Calculated properties

[HSE06 hybrid DFT] RuSbP (Pmn21), neutral Sb vacancy, 24-atom cell: calculated gap between the highest occupied and lowest unoccupied levels = 0.000 eV
[TM] wurtzite-stannite Cu2HgGeS4, In incorporated on the Hg sublattice (In_Hg), 1 of 4 replaced: calculated gap between the highest occupied and lowest unoccupied levels = 0.000 eV
[DFT (PBEsol)] NbTe4 (C2/c), Au substituting for Nb, 1 in 6: calculated gap between the highest occupied and lowest unoccupied levels = 0.000 eV
[PBEsol+D3] triclinic SrAg2SnS3Se (No. 1): calculated gap between the highest occupied and lowest unoccupied levels = 0.150 eV
[HSE06 hybrid DFT] Al₆Ge₅ (R-3c, #167), Bi at the Al position, doped with 8.33% bismuth: calculated gap between the highest occupied and lowest unoccupied levels = 0.079 eV
[HISS] monoclinic Na2Li2IrO4 (No. 12), neutral O vacancy (V_O) (4-fold site), supercell size: 27 atoms: calculated gap between the highest occupied and lowest unoccupied levels = 1.325 eV, net spin magnetic moment per cell = 3 μ_B, highest spin magnetic moment among all atomic sites = 0.610 μ_B
[optB88-vdW] two-layer pseudowollastonite (CaSiO3) (C2/c), In substituting for Ca (site 2 of 2), 1 in 6: calculated gap between the highest occupied and lowest unoccupied levels = 0.280 eV
[HSE06 hybrid DFT] SrSi2-type barium disilicide, neutral Ag interstitial (Ag_i), supercell size: 48 atoms (remark: doubtful: a missing or small moment may come from starting with too little spin, or none): calculated gap between the highest occupied and lowest unoccupied levels = 0.000 eV